Task: estimate the ωB97M-V//ωB97X-D3(BJ) result for the gas-phase ion-pair formation e⁻ + AlMe(NH3) → Al(NH3)⁺ + CH3⁻ + e⁻ (remark: not checked against measurements).
Answer: thermochemical threshold at 0 K 7.71 eV

Q: What does ωB97M-V//ωB97X-D3(BJ) give for the gas-phase dissociative ionization e⁻ + SiH2(CF3) → SiH(CF3) + H⁺ + 2 e⁻ (remark: not checked against measurements)?
A: The thermochemical threshold at 0 K is 16.15 eV.

Task: estimate the PBE0-D3(BJ)//ωB97X-D3(BJ) result for electron-impact ion-pair formation from gas-phase MoHCl4 giving MoCl4⁺ and H⁻ (remark: not checked against measurements).
Answer: thermochemical threshold at 0 K 9.45 eV

Task: estimate the CCSD(T)//ωB97X-D3(BJ) result for the gas-phase dissociative electron attachment e⁻ + ReOBr → ReO⁻ + Br (remark: not checked against measurements; some of this molecule's thresholds have a large triples correction).
Answer: thermochemical threshold at 0 K 2.46 eV

Q: What does B2GP-PLYP-D3(BJ)//ωB97X-D3(BJ) give for e + TaOBr2 → O + TaBr2+ + 2e (dissociative ionization, gas phase) (remark: not checked against measurements)?
A: The thermochemical threshold at 0 K is 15.80 eV.

Task: estimate the B2GP-PLYP-D3(BJ)//ωB97X-D3(BJ) result for the gas-phase dissociative electron attachment e⁻ + ZnH(NEt2) → Zn(NEt2)⁻ + H (remark: not checked against measurements).
Answer: thermochemical threshold at 0 K 2.15 eV

Task: estimate the CCSD(T)//ωB97X-D3(BJ) result for the gas-phase ion-pair formation e⁻ + MoF2Cl → MoF2⁺ + Cl⁻ + e⁻ (remark: not checked against measurements).
Answer: thermochemical threshold at 0 K 9.44 eV

Q: What does ωB97M-V//ωB97X-D3(BJ) give for the dissociative attachment process e + SiH3SiH → H⁻ + Si(SiH3) in the gas phase (remark: not checked against measurements)?
A: The thermochemical threshold at 0 K is 2.47 eV.

Q: What does ωB97M-V//ωB97X-D3(BJ) give for the gas-phase dissociative ionization e⁻ + i-C3F7OCH3 → CF3CF(O)CF3⁺ (rearranged) + CH3 + 2 e⁻ (parent molecule: heptafluoroisopropyl methyl ether)?
A: The thermochemical threshold at 0 K is 11.63 eV.

Q: What does PBE0-D3(BJ)//ωB97X-D3(BJ) give for the gas-phase ion-pair formation e⁻ + BMe2(CH2tBu) → BMe(CH2tBu)⁺ + CH3⁻ + e⁻ (remark: not checked against measurements)?
A: The thermochemical threshold at 0 K is 10.04 eV.

Q: What does PBE0-D3(BJ)//ωB97X-D3(BJ) give for the gas-phase ion-pair formation e⁻ + GeMe(NH2)2 → GeMe(NH2)⁺ + NH2⁻ + e⁻ (remark: not checked against measurements)?
A: The thermochemical threshold at 0 K is 9.44 eV.

Task: estimate the ωB97M-V//ωB97X-D3(BJ) result for dissociative electron attachment to gas-phase Zn(SH) giving SH⁻ and Zn (remark: not checked against measurements).
Answer: thermochemical threshold at 0 K -1.06 eV

Q: What does ωB97M-V//ωB97X-D3(BJ) give for the reaction SiHFCl2(g) + e⁻ → SiFCl2⁻(g) + H(g) (remark: not checked against measurements)?
A: The thermochemical threshold at 0 K is 1.12 eV.

Q: What does ωB97M-V//ωB97X-D3(BJ) give for the gas-phase dissociative ionization e⁻ + WO2Br → WOBr⁺ + O + 2 e⁻ (remark: not checked against measurements)?
A: The thermochemical threshold at 0 K is 15.40 eV.

Q: What does ωB97M-V//ωB97X-D3(BJ) give for electron-impact ion-pair formation from gas-phase MoOF2 giving MoF2⁺ and O⁻ (remark: not checked against measurements; unsure, as CCSD(T) disagrees)?
A: The thermochemical threshold at 0 K is 13.84 eV.

Q: What does r2SCAN-D4//ωB97X-D3(BJ) give for the gas-phase ion-pair formation e⁻ + MoCp2F → MoCp2⁺ + F⁻ + e⁻ (remark: not checked against measurements)?
A: The thermochemical threshold at 0 K is 7.17 eV.